| Crystal | Space group | Case | Theory | Remark | Calculated band gap [eV] |
|---|---|---|---|---|---|
| ordered W0.5Mo1.5Nb | Cmmm, No. 65 | - | PBEsol | - | 0.00 |
| Cd3S2Se | P-4m2 | - | HSE06 | - | 1.78 |
| Mn3Rh | Pm-3m | +2.25% biaxial strain in the (001) plane | GW (G₀W₀@PBE) | - | 0.00 |
| CGeSi2 | Fmm2, No. 42 | uniaxially strained by -2.4% along [001] | r2SCAN+D3(BJ) | - | 0.00 |
| Ga2MgSrZn | I-4m2, No. 119 | P = 2 GPa | r2SCAN | - | 0.00 |
| AuSbSr2 | Amm2, No. 38 | - | HSE06 | doubtful | 0.17 |
| AlBN2 | P-4m2, No. 115 | P = 2.5 GPa | r2SCAN | - | 3.21 |
| LiSe8 | C2 | - | HSE06 | - | 0.00 |
| CuAuSn | P42/mmc | - | HSE06 | - | 0.00 |
| F4K2O2W | C2/m, No. 12 | - | r2SCAN+D3(BJ)-ATM | - | 2.86 |
| half-Heusler IrNbSn | - | -0.8% isotropic strain within the (001) plane | HSE06 | - | 1.29 |
| calcium magnesium dioxide | P4/nmm, No. 129 | - | HSE06 | - | 4.37 |
| AlB2-type zirconium boride | P6/mmm, No. 191 | uniaxially strained by -0.8% along [1-100] | r2SCAN | - | 0.00 |
| inverse Heusler CoGeTi2 | - | - | LDA | - | 0.00 |
| ClNaSSr | R3m, No. 160 | - | RS-DDH | - | 5.24 |
| Ba4Tl3InP4 | Cm | - | HSE06 | - | 1.17 |